First-principles data

- tetradymite-type Sb2Te2Se, temperature: 600, doping: 20: scattering in proportion to the density of states in r2SCAN with spin-orbit coupling Seebeck coefficient at 600 K and an electron concentration of 10²⁰ cm⁻³ with a scattering rate proportional to the density of states -65 μV K⁻¹, p-type Seebeck coefficient S (10²⁰ cm⁻³, 600 K, DOS-proportional scattering) 92 μV K⁻¹